First-principles data

Within r²SCAN, Sn3Ge5 (space group Pm) (sheared by +4.5% between the [100] and [010] axes) is found to have an energy relative to the unstrained structure of 6.201 meV/atom and a shearing stress of 1.617 GPa.
Within PBEsol, Ge2Si3C5 (space group P3m1) (-1.5% biaxial strain parallel to (0001)) is found to have an energy relative to the unstrained structure of 9.031 meV/atom and a mean in-plane stress σ_∥ (positive = tensile) of -8.778 GPa.
NaCuHfSe3 (space group Pnma) (under uniaxial strain of +3.6% in the [001] direction) was studied in PET-OMat-S (machine-learned potential), where its energy relative to the unstrained structure equals 6.739 meV/atom and its axial stress under uniaxial loading (tensile positive) equals 2.638 GPa.
Within PET-MAD-S 1.6 (machine-learned potential), Y3CdAlS7 (space group P6_3) (+0.75% biaxial strain parallel to (0001)) is found to have an energy relative to the unstrained structure of 0.685 meV/atom and a mean in-plane stress σ_∥ (positive = tensile) of 0.686 GPa.
CSiO4 (space group I41md) (-1.2% uniaxial strain along [110]) was studied in PET-OMat-S (machine-learned potential), where its energy relative to the unstrained structure equals 0.481 meV/atom and its axial stress under uniaxial loading (tensile positive) equals -1.295 GPa.
Within GFN1-xTB (tight binding), Co2NiSi6 (space group I4/mmm) (+1% biaxial strain parallel to (001)) is found to have an energy relative to the unstrained structure of 1.198 meV/atom and a mean in-plane stress σ_∥ (positive = tensile) of 1.187 GPa.
Within SevenNet-l3i5 (machine-learned potential), Ta3Nb2C5 (space group Cm) (under uniaxial strain of +0.5% in the [001] direction) is found to have an energy relative to the unstrained structure of 0.293 meV/atom and an axial stress under uniaxial loading (tensile positive) of 1.598 GPa.
WRuO4 (space group P-42_1m) (+3% biaxial strain parallel to (001)) was studied in PET-OMat-S (machine-learned potential), where its energy relative to the unstrained structure equals 25.02 meV/atom and its mean in-plane stress σ_∥ (positive = tensile) equals 11.43 GPa.